Relaxed structures from a DFT study of a Ge dangling bond (backed by two Si and one Ge) near the interface of SiO2 on relaxed Si0.5Ge0.5(001)

They can include metastable forms and reference structures, such as a clean host or a free molecule. Learned potentials proposed many of the starting structures, and made any amorphous part.

A reaction's end (ClGe47H4O72Si89, net moment 1 μB), relaxed in r2SCAN:
213
Lattice="11.1006 0 0 0 11.1006 0 0.0499 0.6202 30.3851" pbc="T T T"
O 10.543 5.437 0.133
O 10.986 0.393 0.293
O 5.377 9.199 0.394
O 3.543 10.98 0.421
Ge 6.656 1.17 0.504
Ge 1.72 7.326 0.484
Si 4.71 4.795 0.695
Si 6.626 6.316 0.732
Si 0.981 1.501 0.812
Si 9.949 10.307 0.758
Si 9.536 4.426 0.906
Si 5.86 8.318 1.696
Si 2.731 0.336 1.807
Ge 5.647 2.942 1.898
Si 2.872 5.744 1.881
Ge 0.12 8.588 1.889
Si 8.252 0.17 2.021
Ge 10.971 3.026 2.135
Si 8.219 5.667 2.301
Ge 4.251 7.192 3.222
Ge 4.147 1.602 3.273
Si 1.467 4.388 3.299
Ge 9.754 7.195 3.325
Si 6.997 9.752 3.278
Si 1.547 9.907 3.276
Ge 9.601 1.558 3.466
Si 6.959 4.18 3.526
Ge 5.552 11.192 4.624
Ge 0.056 0.124 4.686
Si 2.805 3.001 4.692
Ge 0.05 5.734 4.7
Ge 5.534 5.687 4.719
Si 2.871 8.544 4.679
Si 8.389 8.535 4.744
Si 8.336 2.928 4.912
Ge 6.943 1.469 6.142
Ge 1.45 1.572 6.075
Si 4.134 4.344 6.121
Si 9.751 4.36 6.134
Ge 1.479 7.139 6.077
Ge 7.014 7.088 6.086
Si 4.178 9.892 6.094
Si 9.745 9.889 6.118
Ge 0.058 2.982 7.493
Ge 5.56 2.961 7.491
Si 2.787 5.706 7.491
Si 8.364 5.698 7.499
Ge 0.057 8.531 7.498
Ge 5.601 8.532 7.466
Si 8.366 11.218 7.507
Si 2.809 11.251 7.471
Ge 4.15 1.556 8.888
Ge 9.729 1.556 8.866
Si 1.45 4.342 8.885
Si 7.004 4.322 8.871
Ge 4.172 7.118 8.853
Ge 9.719 7.112 8.882
Si 1.464 9.898 8.886
Si 7.002 9.876 8.881
Si 8.379 2.966 10.248
Ge 5.578 5.695 10.243
Si 2.809 2.988 10.264
Ge 0.024 5.678 10.264
Si 2.823 8.52 10.26
Si 8.342 8.523 10.256
Ge 0.051 11.259 10.279
Ge 5.599 11.253 10.267
Si 4.165 4.347 11.641
Ge 1.456 7.082 11.641
Ge 6.981 7.113 11.65
Si 4.189 9.882 11.639
Si 9.701 9.883 11.616
Ge 1.467 1.6 11.681
Ge 7.024 1.585 11.66
Si 9.724 4.31 11.653
Ge 5.619 3.051 13.025
Si 8.349 5.676 12.993
Ge 11.09 8.492 12.965
Si 8.384 11.247 13.029
Si 2.864 11.267 13.01
Ge 0.048 3.013 13.096
Si 2.791 5.653 13.059
Ge 5.554 8.513 13.063
Si 1.409 9.887 14.25
Ge 4.274 1.591 14.397
Ge 9.723 1.576 14.446
Ge 9.725 7.013 14.387
Si 7.037 9.86 14.39
Si 1.467 4.334 14.549
Si 6.979 4.449 14.458
Ge 4.098 7.087 14.45
Si 2.644 8.524 15.708
Si 8.391 8.474 15.738
Si 8.339 3.031 15.773
Ge 0.092 11.222 15.751
Ge 5.728 11.257 15.795
Si 2.841 2.876 15.865
Ge 5.578 5.832 15.908
Ge 0.076 5.764 15.964
Ge 3.759 10.265 16.839
Si 2.019 0.858 16.946
Si 10.191 9.414 16.923
Si 7.162 1.569 17.144
Si 0.848 7.795 17.087
Si 4.298 4.245 17.173
Si 6.959 7.343 17.248
Ge 9.806 4.193 17.282
O 8.412 0.926 18.029
O 7.651 6.273 18.248
O 3.45 5.162 18.288
O 6.338 8.473 18.284
H 3.933 9.878 18.299
Si 5.507 2.609 18.399
O 9.771 9.81 18.474
O 1.833 0.761 18.612
O 1.036 7.758 18.748
O 4.381 1.485 18.833
Si 8.797 5.479 19.057
Si 8.894 10.979 19.163
O 0.998 5.258 19.251
O 2.35 3.063 19.396
Si 2.914 1.571 19.515
Si 2.462 4.643 19.464
O 9.882 6.563 19.601
O 6.088 3.184 19.799
Si 0.386 6.667 19.759
Si 6.506 9.118 19.764
O 7.539 10.356 19.79
H 10.812 2.801 20.034
O 9.813 0.627 20.282
O 8.064 4.807 20.342
O 5.063 9.655 20.301
Si 6.626 4.27 20.849
O 2.977 5.013 20.939
O 5.542 5.465 20.939
O 7.033 8.031 20.862
O 3.048 1.133 21.049
O 3.814 7.469 21.045
Cl 10.846 3.344 21.198
O 0.765 6.932 21.301
Si 4.128 5.958 21.528
Si 4.252 8.95 21.524
Si 10.341 11.347 21.778
O 9.965 9.78 21.908
O 2.958 9.793 21.964
O 0.828 11.442 22.089
Si 2.433 11.312 22.219
O 6.783 3.51 22.257
Si 6.79 8.048 22.472
O 5.337 8.744 22.736
O 9.507 1.058 22.895
Si 0.465 6.735 22.874
O 6.87 6.543 23.037
O 4.073 5.857 23.138
O 7.913 8.888 23.249
Si 9.515 9.013 23.245
O 11.048 5.269 23.312
O 10.308 7.635 23.284
O 2.989 0.657 23.669
O 1.808 7.074 23.718
Si 6.406 3.104 23.77
O 5.022 2.291 23.868
Si 9.108 1.853 24.239
O 7.52 2.083 24.316
O 9.835 3.273 24.257
Si 3.121 6.365 24.35
Si 10.077 4.826 24.53
Si 7.109 5.919 24.515
O 6.355 4.486 24.629
O 9.908 9.776 24.576
Si 3.948 1.434 24.719
O 8.693 5.654 24.662
O 2.729 5.087 25.243
O 3.924 7.428 25.262
O 3.039 2.492 25.525
O 9.534 1.04 25.566
O 6.526 6.996 25.591
Si 10.156 10.685 25.844
O 4.649 11.548 25.814
O 10.861 5.029 25.918
O 0.657 10.774 26.047
Si 3.129 3.915 26.267
Si 5.168 7.588 26.291
O 5.238 9.148 26.734
O 4.579 4.164 26.933
Si 4.484 10.546 27.094
O 9.486 10.013 27.157
O 2.898 10.306 27.32
O 2.126 3.893 27.508
Si 10.608 5.034 27.502
Si 1.433 10.942 27.455
O 4.934 6.691 27.619
O 1.403 1.399 27.824
O 9.108 5.559 27.825
O 10.803 3.53 28.118
Si 5.142 5.148 28.081
O 6.694 4.722 28.235
O 0.575 6.077 28.151
Si 1.189 2.9 28.342
O 5.026 11.156 28.515
Si 10.149 9.635 28.579
O 0.607 10.118 28.577
O 10.18 8.063 28.885
Si 7.964 5.402 28.953
Si 0.201 7.01 29.425
O 4.404 4.992 29.515
O 7.439 6.804 29.622
H 7.426 2.303 29.65
O 9.324 10.378 29.751
O 1.604 2.932 29.897
O 8.567 4.447 30.136
Si 5.06 11.274 30.156
H 2.795 8.94 30.332

A reaction's end (ClGe47H4O72Si89, net moment 1 μB), relaxed in r2SCAN:
213
Lattice="11.1006 0 0 0 11.1006 0 0.0499 0.6202 30.3851" pbc="T T T"
O 10.561 5.438 0.155
O 10.985 0.399 0.316
O 5.365 9.212 0.406
O 3.536 10.998 0.428
Ge 6.652 1.174 0.503
Ge 1.723 7.334 0.483
Si 4.709 4.802 0.7
Si 6.627 6.328 0.738
Si 0.969 1.517 0.83
Si 9.943 10.311 0.76
Si 9.534 4.435 0.905
Si 5.855 8.33 1.701
Si 2.73 0.349 1.815
Ge 5.651 2.948 1.903
Si 2.87 5.751 1.886
Ge 0.121 8.592 1.891
Si 8.248 0.179 2.027
Ge 10.955 3.036 2.158
Si 8.222 5.678 2.307
Ge 4.249 7.199 3.225
Ge 4.152 1.611 3.278
Si 1.466 4.395 3.302
Ge 9.758 7.202 3.328
Si 7 9.758 3.282
Si 1.545 9.914 3.275
Ge 9.593 1.561 3.477
Si 6.964 4.187 3.526
Ge 5.558 0.1 4.634
Ge 0.061 0.129 4.697
Si 2.808 3.01 4.701
Ge 0.055 5.743 4.711
Ge 5.538 5.699 4.726
Si 2.872 8.552 4.686
Si 8.391 8.542 4.753
Si 8.332 2.937 4.928
Ge 1.459 1.576 6.08
Si 4.144 4.35 6.124
Si 9.76 4.363 6.136
Ge 1.488 7.144 6.081
Ge 7.024 7.089 6.091
Si 4.186 9.895 6.096
Si 9.753 9.891 6.122
Ge 6.948 1.472 6.152
Si 2.821 0.155 7.484
Ge 0.068 2.987 7.505
Ge 5.565 2.968 7.51
Si 2.8 5.715 7.505
Si 8.376 5.701 7.514
Ge 0.065 8.535 7.513
Ge 5.61 8.536 7.479
Si 8.377 11.222 7.52
Ge 4.166 1.553 8.901
Ge 9.745 1.557 8.873
Si 1.467 4.343 8.89
Si 7.02 4.321 8.879
Ge 4.191 7.117 8.863
Ge 9.739 7.107 8.892
Si 1.48 9.897 8.892
Si 7.017 9.873 8.886
Si 2.824 2.99 10.283
Si 8.395 2.965 10.269
Ge 0.047 5.679 10.289
Ge 5.598 5.699 10.265
Si 2.839 8.521 10.28
Si 8.358 8.52 10.271
Ge 5.619 11.25 10.287
Ge 0.069 11.262 10.293
Si 9.731 9.872 11.617
Ge 1.486 1.598 11.693
Ge 7.051 1.572 11.676
Si 4.193 4.34 11.651
Si 9.747 4.306 11.667
Ge 1.492 7.073 11.661
Ge 7.007 7.11 11.666
Si 4.213 9.875 11.653
Ge 5.645 3.044 13.042
Si 8.374 5.676 13.016
Ge 11.112 8.485 12.985
Si 8.418 11.232 13.048
Si 2.887 11.267 13.027
Ge 0.071 3.012 13.123
Si 2.831 5.646 13.09
Ge 5.575 8.507 13.091
Si 1.444 9.876 14.26
Ge 4.297 1.588 14.412
Ge 9.764 7.005 14.402
Si 7.072 9.845 14.409
Ge 9.75 1.56 14.461
Si 7.01 4.427 14.471
Ge 4.145 7.07 14.491
Si 1.493 4.339 14.57
Si 2.676 8.515 15.725
Si 8.391 3.044 15.781
Si 8.414 8.446 15.755
Ge 0.127 11.209 15.766
Ge 5.759 11.261 15.802
Si 2.864 2.872 15.89
Ge 5.636 5.805 15.945
Ge 0.082 5.751 15.983
Ge 3.801 10.256 16.843
Si 10.215 9.397 16.921
Si 2.056 0.845 16.968
Si 7.199 1.576 17.142
Si 0.874 7.793 17.101
Si 4.334 4.234 17.198
Ge 9.905 4.104 17.323
Si 7.129 7.182 17.306
H 10.963 3.001 17.544
O 8.44 0.891 17.989
O 7.963 6.049 18.055
H 4.011 9.861 18.295
Si 5.55 2.616 18.419
O 3.529 5.124 18.355
O 6.46 8.265 18.357
O 9.796 9.795 18.463
O 1.891 0.733 18.626
O 1.064 7.819 18.755
O 4.407 1.518 18.866
Si 8.905 10.959 19.146
O 1.055 5.336 19.15
Si 8.976 5.288 19.228
O 2.316 3.063 19.394
Si 2.927 1.596 19.532
Si 2.449 4.64 19.475
O 9.922 6.601 19.556
Si 0.41 6.696 19.747
O 7.534 10.321 19.728
O 6.145 3.247 19.78
Si 6.557 9.039 19.779
O 9.808 0.595 20.268
O 5.082 9.553 20.26
O 7.805 5.193 20.367
Cl 10.092 3.728 20.534
Si 6.541 4.378 20.858
O 7.098 8.042 20.939
O 2.846 5.004 20.991
O 5.367 5.47 20.973
O 3.076 1.188 21.074
O 3.697 7.481 21.106
O 0.788 6.925 21.3
Si 4.24 8.943 21.515
Si 3.984 5.965 21.581
Si 10.342 11.361 21.758
O 2.983 9.845 21.943
O 9.937 9.809 21.952
O 0.834 11.467 22.041
O 6.708 3.579 22.248
Si 2.434 11.347 22.212
Si 6.78 8.059 22.524
O 5.318 8.754 22.736
O 9.563 1.139 22.861
Si 0.42 6.709 22.854
O 6.812 6.55 23.083
O 3.971 5.861 23.19
O 10.227 7.586 23.207
O 11.03 5.24 23.31
O 7.89 8.898 23.334
Si 9.496 8.995 23.259
O 2.95 0.679 23.686
Si 6.375 3.125 23.749
O 1.719 7.094 23.765
O 4.99 2.31 23.877
Si 9.085 1.86 24.214
O 7.497 2.081 24.235
O 9.815 3.266 24.374
Si 3.037 6.395 24.396
Si 10.058 4.832 24.532
Si 7.083 5.913 24.543
O 9.982 9.689 24.603
Si 3.917 1.457 24.723
O 6.343 4.474 24.663
O 8.67 5.66 24.68
O 2.669 5.124 25.311
O 3.87 7.452 25.296
O 9.436 0.972 25.52
O 3.015 2.515 25.546
O 6.486 6.981 25.63
Si 10.133 10.666 25.835
O 4.619 11.567 25.822
O 10.853 5.082 25.917
O 0.624 10.842 26.074
Si 3.11 3.934 26.289
Si 5.13 7.597 26.305
O 5.212 9.16 26.746
O 4.569 4.183 26.942
Si 4.458 10.56 27.092
O 9.472 9.999 27.162
O 2.873 10.327 27.335
Si 10.602 5.06 27.492
Si 1.41 10.967 27.473
O 2.136 3.903 27.556
O 4.896 6.714 27.651
O 9.104 5.587 27.837
O 1.394 1.413 27.89
O 10.794 3.556 28.118
Si 5.125 5.169 28.087
O 6.681 4.75 28.248
O 0.57 6.096 28.159
Si 1.174 2.924 28.368
O 5.008 11.166 28.519
Si 10.134 9.638 28.584
O 0.591 10.12 28.588
O 10.164 8.072 28.927
Si 7.957 5.425 28.953
Si 0.196 7.018 29.433
O 4.399 4.994 29.531
O 7.439 6.825 29.635
H 7.426 2.321 29.658
O 9.313 10.392 29.757
O 1.57 2.974 29.931
O 8.559 4.468 30.14
Si 5.048 11.283 30.152
H 2.801 8.953 30.346

A reaction's end (ClGe47H3O72Si89), relaxed in r2SCAN:
212
Lattice="11.1006 0 0 0 11.1006 0 0.0499 0.6202 30.3851" pbc="T T T"
O 10.449 5.539 0.128
O 10.951 0.366 0.325
O 5.371 9.186 0.412
O 3.533 10.962 0.447
Ge 6.642 1.16 0.526
Ge 1.688 7.327 0.485
Si 4.699 4.785 0.703
Si 6.62 6.302 0.737
Si 0.962 1.475 0.796
Si 9.928 10.278 0.813
Si 9.528 4.45 0.906
Si 5.854 8.303 1.711
Si 2.709 0.327 1.822
Ge 5.628 2.933 1.917
Si 2.854 5.743 1.879
Ge 0.108 8.57 1.929
Si 8.233 0.165 2.051
Ge 10.978 3.038 2.107
Si 8.198 5.651 2.321
Ge 4.235 7.185 3.229
Ge 4.126 1.592 3.29
Si 1.458 4.385 3.306
Ge 9.732 7.179 3.349
Si 6.979 9.743 3.302
Si 1.534 9.901 3.3
Ge 9.599 1.575 3.459
Si 6.936 4.17 3.547
Ge 5.532 11.182 4.642
Ge 0.038 0.127 4.696
Si 2.788 2.995 4.707
Ge 0.035 5.72 4.716
Ge 5.512 5.68 4.736
Si 2.859 8.535 4.697
Si 8.371 8.526 4.766
Si 8.325 2.922 4.923
Ge 1.434 1.565 6.093
Si 4.115 4.337 6.141
Ge 1.463 7.129 6.091
Ge 6.993 7.08 6.105
Si 4.162 9.882 6.115
Si 9.729 9.887 6.131
Ge 6.932 1.46 6.152
Si 9.734 4.352 6.152
Ge 0.038 2.972 7.51
Ge 5.547 2.951 7.504
Si 2.765 5.697 7.511
Si 8.346 5.689 7.518
Ge 0.041 8.524 7.511
Ge 5.583 8.524 7.488
Si 2.792 11.242 7.49
Si 8.348 11.21 7.524
Ge 4.136 1.547 8.905
Ge 9.71 1.548 8.885
Si 1.424 4.332 8.904
Si 6.986 4.311 8.89
Ge 4.152 7.108 8.872
Ge 9.701 7.106 8.899
Si 1.447 9.887 8.905
Si 6.985 9.869 8.901
Si 2.787 2.977 10.276
Si 8.36 2.957 10.271
Ge 5.556 5.683 10.261
Ge 11.098 5.667 10.287
Si 2.805 8.508 10.282
Si 8.324 8.515 10.277
Ge 0.031 11.248 10.293
Ge 5.584 11.245 10.289
Si 9.684 9.877 11.635
Ge 1.449 1.586 11.694
Ge 7.011 1.577 11.688
Si 4.137 4.335 11.655
Si 9.695 4.302 11.685
Ge 1.435 7.066 11.661
Ge 6.96 7.101 11.665
Si 4.174 9.873 11.66
Ge 5.585 3.04 13.037
Si 8.308 5.666 13.029
Ge 11.071 8.481 12.978
Si 2.844 11.255 13.027
Ge 0.032 2.997 13.113
Si 2.768 5.636 13.083
Ge 5.542 8.5 13.082
Si 8.376 11.242 13.06
Si 1.393 9.87 14.263
Ge 4.257 1.576 14.415
Ge 9.702 7.012 14.399
Si 7.032 9.841 14.41
Ge 9.726 1.565 14.483
Si 6.907 4.446 14.49
Ge 4.073 7.079 14.465
Si 1.455 4.299 14.575
Si 2.627 8.512 15.72
Si 8.274 3.01 15.759
Si 8.389 8.468 15.774
Ge 0.111 11.204 15.781
Ge 5.705 11.23 15.796
Si 2.838 2.85 15.903
Ge 0.063 5.764 15.945
Ge 5.506 5.838 15.973
Ge 3.754 10.24 16.862
Si 2.035 0.84 16.995
Si 10.195 9.411 16.965
Si 7.116 1.544 17.14
Si 0.842 7.761 17.099
Si 4.214 4.259 17.266
Ge 9.661 4.291 17.255
Si 6.923 7.359 17.273
O 8.309 0.87 18.065
Cl 10.903 2.696 18.082
O 7.577 6.276 18.293
O 6.345 8.521 18.296
H 3.961 9.839 18.314
Si 5.518 2.642 18.41
O 3.259 5.064 18.383
O 9.79 9.835 18.511
O 1.9 0.727 18.663
O 1.076 7.64 18.743
O 4.39 1.535 18.852
Si 8.757 5.534 19.1
Si 8.892 10.989 19.208
Si 2.956 1.527 19.597
Si 2.355 4.574 19.644
O 0.866 5.178 19.552
O 9.839 6.639 19.598
O 2.329 2.991 19.717
O 6.249 3.123 19.776
Si 0.342 6.685 19.827
Si 6.522 9.105 19.802
O 7.586 10.311 19.891
O 9.821 0.656 20.308
O 8.11 4.829 20.412
O 5.085 9.636 20.359
O 7.023 7.947 20.843
Si 6.677 4.216 20.87
O 5.521 5.343 20.91
O 3.222 0.974 21.075
O 2.929 5.045 21.071
O 3.902 7.422 21.109
O 0.665 7.151 21.334
Si 4.173 5.903 21.587
Si 4.309 8.907 21.592
Si 10.414 11.397 21.777
O 9.957 9.869 22.01
O 0.92 11.435 22.015
O 3 9.703 22.076
Si 2.509 11.244 22.25
O 6.82 3.459 22.276
Si 6.829 7.942 22.457
O 5.424 8.711 22.779
O 9.742 1.26 22.876
Si 0.531 6.889 22.919
O 6.832 6.431 23.016
O 4.198 5.789 23.201
O 8.017 8.667 23.223
O 10.997 5.445 23.263
Si 9.546 9.093 23.352
O 1.957 7.048 23.643
O 10.614 7.933 23.588
O 3.032 0.638 23.698
Si 6.499 3.043 23.8
O 5.092 2.271 23.923
Si 9.217 1.961 24.227
O 9.712 3.472 24.193
O 7.605 1.972 24.282
Si 3.197 6.32 24.362
Si 10.073 4.986 24.51
Si 7.134 5.913 24.527
O 9.559 10.017 24.641
Si 3.995 1.416 24.744
O 6.534 4.412 24.685
O 8.736 5.875 24.687
O 2.732 5.057 25.238
O 3.928 7.398 25.31
O 3.074 2.473 25.534
O 9.765 1.266 25.583
O 6.507 6.975 25.586
O 4.685 11.532 25.844
O 10.882 5.089 25.898
Si 10.126 10.822 25.879
O 0.631 10.643 26.015
Si 3.144 3.897 26.271
Si 5.178 7.574 26.323
O 5.247 9.132 26.765
O 4.592 4.174 26.93
Si 4.487 10.528 27.115
O 9.449 10.233 27.228
O 2.894 10.292 27.3
Si 1.421 10.909 27.409
O 2.137 3.871 27.507
Si 10.608 5.038 27.481
O 1.354 1.386 27.693
O 4.964 6.686 27.66
O 9.104 5.55 27.814
O 10.794 3.52 28.06
Si 5.152 5.134 28.099
O 0.57 6.05 28.182
Si 1.167 2.864 28.286
O 6.7 4.697 28.254
O 5.004 11.14 28.541
Si 10.141 9.691 28.585
O 0.604 10.159 28.59
O 10.192 8.095 28.753
Si 7.973 5.389 28.955
Si 0.164 7.044 29.398
O 4.402 4.963 29.525
O 7.443 6.787 29.631
H 7.416 2.293 29.674
O 1.575 2.841 29.842
O 9.315 10.318 29.818
O 8.583 4.435 30.134
Si 5.048 11.261 30.181
H 2.769 8.948 30.354
